We ran r2SCAN meta-GGA on the (010) surface of LaNiIn4 (Cmcm) (NSP calculation) and found that its surface energy is 0.88 J/m².

When GaSb grown at 450 °C with anion share 0.3, incorporating 20% GaAs and 10^18.2 zinc atoms per cm³ is calculated with HSE (33% exact exchange) defect energies in mass action (remark: in holes, at the solubility limit), the log10 of the doping limit per cm³ is 19.90.

When the (110) surface of Ca2PdAu (Fm-3m) is calculated with r2SCAN meta-GGA, the work function is 2.76 eV.

We ran r2SCAN meta-GGA on ZnBe2O3 (Cmc2_1) and found that its Debye mean of the sound speeds is 5.54 km/s, its highest sound speed in any direction is 9.04 km/s, its lowest sound speed in any direction is 4.75 km/s, its acoustic impedance of a polycrystal is 39.1 MRayl and its least lattice thermal conductivity at 300 K by Cahill's model is 1.72 W/(m K).

When PbHgF6 (R-3) is calculated with r2SCAN meta-GGA, the density is 6.77 g/cm³, the energy above competing phases is -11 meV/atom and the cohesive energy is 2.97 eV/atom.

We ran DFT-LDA on LiBaHTe (P3m1) (compare: mixture) and found that its volume in LDA is 21.69 Å³ per atom and its formation energy in LDA is -1.195 eV per atom.

When Zn2GeSe4 (I-4) is calculated with HISS, the calculated band gap by HISS is 2.44 eV and the calculated excess of the least direct gap over the band gap by HISS is 0.00 eV.

We ran r2SCAN meta-GGA on Al2O3: α-Al2O3 with 1 O and 4 H added, in charge state +2, structure c4b865 and found that its energy from the start is -1.36 eV.

When Si: the Si(001) surface with 2 F and 2 O added, structure 093bf7 is calculated with our DFT code (PBEsol), the energy from the start is 0.20 eV.

When SrAgSF (P4/nmm) is calculated with HSE06 hybrid DFT, the calculated band gap is 2.32 eV.

When Zn2Th5As2N6 (P-3m1) is calculated with r2SCAN meta-GGA, the energy of formation is -1.54 eV per atom.

When a 2.5% compressively strained H/Ge5/methyl film with a sheet electron concentration of 12×10¹² cm⁻² is calculated with Quantum ESPRESSO (PBE, charged gate), the Stark shift of the gap is -36 meV, the gate voltage is 1.98 V and the capacitance-equivalent thickness is 1.69 nm.